Simulation summary

product-complex minimum on the gas-phase potential energy surface for Si(OCH₃)₃(CH₂CH₂CH₃) + Si(O)(OSiH₃)₃ → Si(OCH₃)₃(CHCH₂CH₃) + Si(OH)(OSiH₃)₃, doublet; second reactant: a molecular model of a non-bridging oxygen, which is an Si-O radical; surface modeled: silica
functional: ωB97X-D3(BJ)
entropy at 298 K and 1 bar relative to the separated reactants: -218.2 J/(mol K)
total Hirshfeld charge on the first reactant's atoms: 0.31 e
net spin population on the first reactant's atoms: 0.97

amorphous InGaZnO4 of low density (5.53 g/cm³), Zn atom (bonded to 4 O; 3.71 Å from the defect) at interstitial H (charge +1; as a hydroxyl; nearest metals Ga at 2.4 Å, Ga at 2.6 Å, Zn at 2.6 Å, Zn at 2.9 Å and Ga at 3.0 Å)
functional: r²SCAN
remark: not checked against measurements; a learned potential made the glass; without the cell's charged background, about 0.2 eV higher per unit of positive charge; with the core hole its sign may differ
initial-state Zn 1s binding-energy shift (relative to its element's mean in the defect-free film): 0.65 eV
initial-state Zn 1s binding-energy shift (relative to the same atom without the defect): 0.24 eV

Hf(OEt)4 adsorbed on Si(100)-(2×1), with one OH and one H on each dimer, and every OH on the same side of the row, associative (non-dissociative) adsorption at 0.42 nm⁻²
functional: ωB97M-V//r2SCAN+rVV10
remark: not checked against measurements; partly dissociated, with a bond stretched by over 18%; counts from the monomer, though the vapour can be largely dimers; a bond of the surface opens
adsorption energy (negative if bound): -1.71 eV

ordered Hf₀.₅Zr₀.₅O₂ in No. 7, oxygen-site vacancy paired with an oxygen-site vacancy (VO–VO), alloy with ordered site occupancies, energetically preferred defect structure taken separately for each charge
functional: HSE
remark: the pair may not be bound; its two charges lie on unlike sites or axes; not checked against measurements
transition level above the valence band top at a hydrostatic volume change of -1.5% (+4/+2): 3.686 eV
transition level above the valence band top at a hydrostatic volume change of +1.5% (+4/+2): 3.722 eV
transition level above the valence band top at -2% biaxial strain in the (001) plane (+4/+2): 3.676 eV
transition level above the valence band top at +2% biaxial strain in the (001) plane (+4/+2): 3.701 eV
transition level above the valence band top at -1% strain under uniaxial stress along [100] (+4/+2): 3.714 eV
transition level above the valence band top at +1% strain under uniaxial stress along [100] (+4/+2): 3.694 eV

Ru(0001) (clean surface), ordered monolayer of the amine C6H7N (R-NH2 → RNH2*, R = phenyl), 3.97 molecules/nm², 2 per cell
functional: rev-vdW-DF2
remark: this kind of calculation missed its lab check; such changes were mostly too negative
change in work function on coating: -2.26 eV

W at the Σ19 (116)[1-10] symmetric tilt grain boundary in bcc Mo, substituting for Mo 2.7 Å from the boundary plane, one solute atom per 0.61 nm²
functional: r²SCAN
remark: this method missed its lab check
segregation energy from a substitutional site in bulk Mo (negative if bound): 0.03 eV

the reaction Ti(CH3CH(CH2)O)(CH3CH(CH3)O)* → Ti(CH3CH(CH3)O)* + CH3CH(CH2)O* on Si/Ti-terminated C54-TiSi2(131) (axes a < b < c)
functional: optB88-vdW//rev-vdW-DF2
remark: the same calculation in rev-vdW-DF2 missed its lab check; the barrier may be too low, as DFT didn't follow the whole path
activation barrier from the adsorbed reactant: 1.58 eV

gadolinium-doped wurtzite Ga₀.₇₅Sc₀.₂₅N (16.7% of cation sites), stress-free, Ga₂₈Sc₁₂Gd₈N₄₈ SQS supercell, one configuration, monodomain
functional: HSE
remark: not checked against measurements
elastic constant C11: 245 GPa
elastic constant C12: 131 GPa
elastic constant C13: 118 GPa
elastic constant C33: 197 GPa
elastic constant C44: 72 GPa

amorphous InZnO_x (In/Zn = 2/1), O atom (bonded to 2 In and 2 Zn; to 1 In and 2 Zn without the defect; 3.06 Å from the defect) at interstitial H (charge -1; as a hydroxyl; nearest metals Zn at 2.3 Å, Zn at 2.5 Å, In at 2.7 Å, In at 2.9 Å and In at 2.9 Å)
functional: r²SCAN
remark: such values missed their lab check; a learned potential made the glass; it may ionize in a larger cell; metals trap two of the electrons, and in HSE06 such forms are almost never as stable as charge +1; includes a lasting rearrangement of the glass
quadrupole coupling C_Q of ¹⁷O: -2.51 MHz
field-gradient asymmetry η: 0.42

tetragonal (P42/nmc) Hf0.5Zr0.5O2 with Sc on 6.25% of the cation sites and compensating vacancies on 1.56% of the O sites, clamped to the polar phase's (001) plane at -2% biaxial strain, in its own lowest orientation, one quasi-random Hf15Zr15Sc2O63 cell
functional: LDA
remark: not checked against measurements
mean optical permittivity: 5.39

gas-phase reaction Y(MeCp)3 + NH3 → Y(MeCp)2(NH2) + MeCpH
functional: transition-state theory on PBE0-D3(BJ)
remark: not checked against measurements; the saddle lies below the separated products; the barrier from the reactants' complex may be much higher
log10 of the rate per molecule in s⁻¹ under 100 Pa of the co-reactant (200 °C): -2.7
log10 of the rate per molecule in s⁻¹ under 100 Pa of the co-reactant (300 °C): -1.7
log10 of the rate per molecule in s⁻¹ under 100 Pa of the co-reactant (400 °C): -1.0

In-Ga-Zn oxide (amorphous, 5:1:6 metal atomic ratio), O atom (bonded to 2 In, 1 Ga and 1 Zn; 3.27 Å from the defect) at an O vacancy holding two H (charge +2; as one H on metal and a hydroxyl; the missing O was bonded to 2 In and 1 Ga; nearest metals Ga at 1.7 Å, In at 2.1 Å, Zn at 3.2 Å, In at 3.3 Å and Zn at 3.4 Å)
functional: HSE06 on r2SCAN geometries
remark: such values missed their lab check; a learned potential made the glass
quadrupole coupling C_Q of ¹⁷O: 3.97 MHz